| formula | space group | case | method | remark | result |
|---|---|---|---|---|---|
| molybdenum mononitride | Pnma | Ga_N defect | DFT-r2SCAN | - | Bader charge of Ga -0.39 e; magnetic moment of Ga 0 μB; relaxation volume 11.7 Å³; shortest Ga-Mo distance 2.34 Å; shortest Ga-N distance 2.87 Å |
| zinc-blende GaP | F-43m | Te on P's site, charge +1, atom: Ga with 3 P at 2.33 Å and 1 Te at 2.64 Å, 2.6 Å from the defect | DFT-r2SCAN | - | Bader charge of Ga (ground state) 0.76 e; change in the Bader charge of Ga (from the perfect crystal) -0.04 e |
| wurtzite gallium nitride | P63mc | S_N-F_N complex, q = +1 | DFT-r2SCAN | - | Bader charge of Ga (one atom 1.9 Å from the defect's centre) 1.03 e; Bader charge of Ga (mean over 2 atoms 2.6 Å from the defect's centre, the lower in value of 2 sorts there) 1.56 e; Bader charge of Ga (mean over 2 atoms 2.6 Å from the defect's centre, the higher in value of 2 sorts there) 1.67 e; Bader charge of N (one atom 2.6 Å from the defect's centre) -1.60 e; Bader charge of N (one atom 2.7 Å from the defect's centre) -1.61 e; Bader charge of Ga (one atom 3.1 Å from the defect's centre) 1.63 e |
| amorphous InGaZnO4 with a surface OH density of 6.9 nm⁻² | - | surface Ga atom (bonded to 3 O, and to N of the adsorbate; 1.1 Å below the adsorbate-free surface's top heavy atom) beside the adsorbed product of the step O-Hf(NEtMe)3* + H2O → O-Hf(NEtMe)2(OH)* + HNEtMe (earlier: Hf(NEtMe)4 binds at O-H and loses NEtMe as HNEtMe), areal coverage of 0.86 per square nanometer | r²SCAN on r²SCAN+rVV10 geometries | one small patch, and a learned potential made the glass; the surface is metastable, as it has a lower form; the product may have lower forms | Bader charge of Ga (ground state) 1.83 e; Bader charge of Ga (with the core hole, counting its charge) 2.19 e |
| zinc-blende gallium arsenide | - | Au_i defect, q = +1 | DFT-r2SCAN | - | Bader charge of Ga (mean over 2 atoms 2.5 Å from the defect's centre) 0.67 e; Bader charge of As (mean over 3 atoms 2.5 Å from the defect's centre) -0.58 e; Bader charge of Ga (one atom 2.6 Å from the defect's centre) 0.66 e; Bader charge of As (one atom 3.6 Å from the defect's centre) -0.66 e; Bader charge of Ga (one atom 3.6 Å from the defect's centre) 0.67 e; Bader charge of As (mean over 3 atoms 3.7 Å from the defect's centre) -0.65 e |
| zinc-blende gallium antimonide | F-43m | V_Sb-Ga_Sb complex, charge -1, atom: Ga with 3 Sb at 2.60 to 2.61 Å, 3.2 Å from the defect | DFT-r2SCAN | - | Bader charge of Ga (ground state) 0.29 e |
| hydroxylated (0001) surface of α-Al2O3 with a bridging OH density of 15.3 nm⁻² | - | Ga atom (in Cl5Ga2; bonded to 3 Cl, and to O of the surface) of the adsorbed product of the step O-H* + Ga2Cl6 → O-Ga2Cl5* + HCl, areal coverage of 0.73 per square nanometer | r²SCAN on r²SCAN+rVV10 geometries | the product may have lower forms | Bader charge of Ga (ground state) 1.70 e; Bader charge of Ga (with the core hole, counting its charge) 2.01 e; adsorbate's gain of Bader electrons with the core hole (which overstates the charge transfer) 0.23 |
| titanium disilicide | Cmcm | gallium diffusion by exchange with a vacancy, substituting for Si, with an Si vacancy partner, cell setting a < c < b | DFT-r2SCAN | - | Bader charge of Ga (in the lowest state) -0.20 e; magnetic moment of Ga (in the lowest state) 0 μB; relaxation volume (in the lowest state) -0.9 Å³; shortest Ga-Si distance (in the lowest state) 2.53 Å; shortest Ga-Ti distance (in the lowest state) 2.69 Å |
| Ta-site Ga in amorphous Ta39Al14N47 | - | avg. over sites | DFT-r2SCAN | a learned potential made the glass | Bader charge of Ga 0.54 e; Bader volume of Ga 13.9 Å³; magnetic moment of Ga 0 μB; distance from Ga to its nearest atom 2.05 Å |
| CuAu-I ordered InGaAs2 | P-4m2 | Te on As's site, In and Ga in alternate (001) planes (the real alloy is mostly random), charge +1 | DFT-r2SCAN | - | Bader charge of Ga (mean over 2 atoms 2.7 Å from the defect's centre) 0.67 e; Bader charge of In (one atom 2.8 Å from the defect's centre) 0.70 e; Bader charge of In (one atom 2.9 Å from the defect's centre) 0.70 e; Bader charge of As (mean over 4 atoms 4.0 Å from the defect's centre) -0.69 e; Bader charge of As (mean over 4 atoms 4.2 Å from the defect's centre) -0.69 e; Bader charge of As (mean over 3 atoms 4.4 Å from the defect's centre) -0.68 e |
| bare β-Ga2O3 (010) surface | - | surface Ga atom (bonded to 4 O; 0.1 Å below the adsorbate-free surface's top heavy atom; one of 2 alike) beside reacted SiHMe3 (split into C3H9Si (on O) and H (on Ga)), areal coverage of 0.73 per square nanometer | r²SCAN on r²SCAN+rVV10 geometries | the surface is metastable, as it has a lower form; other products may be lower | Bader charge of Ga (ground state) 1.90 e; Bader charge of Ga (with the core hole, counting its charge) 2.29 e; range of the initial-state Ga 2p3/2 shifts over the like atoms (highest less lowest) 0.09 eV |
| Ni2Al3 | P-3m1 | Ga migration by the vacancy mechanism, on Al's site, paired with a vacancy of Al | DFT-r2SCAN | - | Bader charge of Ga (at the transition state) -0.03 e; magnetic moment of Ga (at the transition state) 0 μB; relaxation volume (at the transition state) -2.5 Å³; shortest Ga-Ni distance (at the transition state) 2.43 Å; shortest Ga-Al distance (at the transition state) 2.71 Å |